Formula; Space group; Functional; Result
Mg9ZnGa2; P4/mmm; DFT-r2SCAN; "Zn 3d electron count per atom (filled states) 10; centroid of the occupied Zn 3d PDOS (EF = 0) -7.39 eV; Ga 4s electron count per atom (filled states) 1.7; centroid of the occupied Ga 4s PDOS (EF = 0) -6.09 eV; Ga 4p electron count per atom (filled states) 3.6; centroid of the occupied Ga 4p PDOS (EF = 0) -2.46 eV"
Cu5AuZn2; Pbam; DFT-r2SCAN; "Cu 3d electron count per atom (filled states) 9.8; centroid of the occupied Cu 3d PDOS (EF = 0) -3.12 eV; Au 5d electron count per atom (filled states) 9.7; centroid of the occupied Au 5d PDOS (EF = 0) -5.41 eV; Zn 3d electron count per atom (filled states) 10; centroid of the occupied Zn 3d PDOS (EF = 0) -7.75 eV"
SrIr3Zn2; P6/mmm; DFT-r2SCAN; "Ir 5d electron count per atom (filled states) 8.3; centroid of the occupied Ir 5d PDOS (EF = 0) -2.44 eV; Zn 3d electron count per atom (filled states) 9.9; centroid of the occupied Zn 3d PDOS (EF = 0) -7.33 eV"
Hg3CdS4; I-42m; r2SCAN+rVV10; "Hg 5d electron count per atom (filled states) 10; occupied Hg 5d band center relative to the valence band maximum -6.38 eV; Cd 4d electron count per atom (filled states) 10; occupied Cd 4d band center relative to the valence band maximum -8.00 eV; S 3p electron count per atom (filled states) 5.1; occupied S 3p band center relative to the valence band maximum -2.59 eV"
SrAgAl4; Cmcm; DFT-r2SCAN; "Ag 4d electron count per atom (filled states) 9.7; centroid of the occupied Ag 4d PDOS (EF = 0) -6.29 eV; Al 3p electron count per atom (filled states) 2.3; centroid of the occupied Al 3p PDOS (EF = 0) -3.06 eV"
NiPtTeO6; P42nm; r2SCAN+U; "Te 5p electron count per atom (filled states) 1.3; occupied Te 5p band center relative to the valence band maximum -6.60 eV; O 2p electron count per atom (filled states) 5.0; occupied O 2p band center relative to the valence band maximum -3.89 eV"
Sc8C3OS4; R-3m; DFT-r2SCAN; "S 3p electron count per atom (filled states) 4.8; centroid of the occupied S 3p PDOS (EF = 0) -4.90 eV"
CaLa2Si2; P4/mbm; DFT-r2SCAN; "La 5d electron count per atom (filled states) 2.3; centroid of the occupied La 5d PDOS (EF = 0) -1.59 eV; La 4f electron count per atom (filled states) 0.1; centroid of the occupied La 4f PDOS (EF = 0) -1.24 eV; Si 3p electron count per atom (filled states) 3.2; centroid of the occupied Si 3p PDOS (EF = 0) -1.94 eV"
Y2MoO6; P42/mnm; DFT-r2SCAN; "Y 4d electron count per atom (filled states) 1.1; occupied Y 4d band center relative to the valence band maximum -2.87 eV; Mo 4d electron count per atom (filled states) 3.3; occupied Mo 4d band center relative to the valence band maximum -4.40 eV; O 2p electron count per atom (filled states) 4.9; occupied O 2p band center relative to the valence band maximum -2.26 eV"
K2NiPd3F12; P1; r2SCAN+U; "F 2p electron count per atom (filled states) 5.6; occupied F 2p band center relative to the valence band maximum -4.45 eV"
Ni2MnTe3; P21/m; r2SCAN+rVV10; "Ni 3d electron count per atom (filled states) 8.9; centroid of the occupied Ni 3d PDOS (EF = 0) -2.01 eV; Mn 3d electron count per atom (filled states) 5.6; centroid of the occupied Mn 3d PDOS (EF = 0) -3.06 eV; Te 5s electron count per atom (filled states) 1.9; centroid of the occupied Te 5s PDOS (EF = 0) -11.67 eV"
RbKAgCl3; P21/m; r2SCAN+rVV10; "Cl 3p electron count per atom (filled states) 5.7; occupied Cl 3p band center relative to the valence band maximum -1.37 eV"
Ba4Bi3NiO12; Im-3m; r2SCAN+U; "Ba 5p electron count per atom (filled states) 5.9; centroid of the occupied Ba 5p PDOS (EF = 0) -12.19 eV; Bi 6s electron count per atom (filled states) 1.1; centroid of the occupied Bi 6s PDOS (EF = 0) -9.79 eV; Bi 6p electron count per atom (filled states) 1.1; centroid of the occupied Bi 6p PDOS (EF = 0) -5.47 eV"
LaNi3Cu2; Cmmm; DFT-r2SCAN; "La 5d electron count per atom (filled states) 2.5; centroid of the occupied La 5d PDOS (EF = 0) -2.86 eV; La 4f electron count per atom (filled states) 0.2; centroid of the occupied La 4f PDOS (EF = 0) -1.84 eV; Ni 3d electron count per atom (filled states) 8.9; centroid of the occupied Ni 3d PDOS (EF = 0) -1.54 eV"
NbCu2; P6/mmm; DFT-r2SCAN; "Nb 4d electron count per atom (filled states) 4.6; centroid of the occupied Nb 4d PDOS (EF = 0) -2.70 eV; Cu 3d electron count per atom (filled states) 9.7; centroid of the occupied Cu 3d PDOS (EF = 0) -3.67 eV"
Fe21Al2B6; Fm-3m; DFT-r2SCAN; "Fe 3d electron count per atom (filled states) 6.7; centroid of the occupied Fe 3d PDOS (EF = 0) -2.78 eV; Al 3p electron count per atom (filled states) 2.6; centroid of the occupied Al 3p PDOS (EF = 0) -3.70 eV; B 2p electron count per atom (filled states) 2.9; centroid of the occupied B 2p PDOS (EF = 0) -4.39 eV"
Ba4Ag2Ga; R-3m; DFT-r2SCAN; "Ga 4p electron count per atom (filled states) 3.3; centroid of the occupied Ga 4p PDOS (EF = 0) -0.71 eV"
Sr2NiSbO6; C2/m; r2SCAN+U; "Ni 3d electron count per atom (filled states) 8.0; centroid of the occupied Ni 3d PDOS (EF = 0) -3.51 eV; Sb 5s electron count per atom (filled states) 0.6; centroid of the occupied Sb 5s PDOS (EF = 0) -8.29 eV; Sb 5p electron count per atom (filled states) 1.0; centroid of the occupied Sb 5p PDOS (EF = 0) -4.83 eV"
FrLuCuS3; Cmcm; r2SCAN+rVV10; "Lu 5d electron count per atom (filled states) 2.0; Lu 4f electron count per atom (filled states) 14; centroid of the occupied Lu 4f PDOS (EF = 0) -3.90 eV; Cu 3d electron count per atom (filled states) 9.5; centroid of the occupied Cu 3d PDOS (EF = 0) -2.55 eV; S 3p electron count per atom (filled states) 4.8"
TaCuZn; I4mm; DFT-r2SCAN; "Ta 5d electron count per atom (filled states) 4.4; centroid of the occupied Ta 5d PDOS (EF = 0) -2.09 eV; Cu 3d electron count per atom (filled states) 9.7; centroid of the occupied Cu 3d PDOS (EF = 0) -3.30 eV; Zn 3d electron count per atom (filled states) 9.9; centroid of the occupied Zn 3d PDOS (EF = 0) -7.38 eV"
K2CaThF8; I-4m2; DFT-r2SCAN; "F 2p electron count per atom (filled states) 5.6; occupied F 2p band center relative to the valence band maximum -1.07 eV"
ScZrRhZn; P4mm; DFT-r2SCAN; "Zn 3d electron count per atom (filled states) 9.9; centroid of the occupied Zn 3d PDOS (EF = 0) -7.23 eV"
KCrTeO6; P312; DFT-r2SCAN; "Te 5p electron count per atom (filled states) 1.2; occupied Te 5p band center relative to the valence band maximum -5.65 eV; O 2p electron count per atom (filled states) 4.9; occupied O 2p band center relative to the valence band maximum -2.84 eV"
CsCo2InCl8; R-3; r2SCAN+U+rVV10; "Cs 5p electron count per atom (filled states) 6.0; occupied Cs 5p band center relative to the valence band maximum -6.14 eV; Co 3d electron count per atom (filled states) 7.2; occupied Co 3d band center relative to the valence band maximum -3.04 eV; In 5s electron count per atom (filled states) 0.8; occupied In 5s band center relative to the valence band maximum -7.14 eV"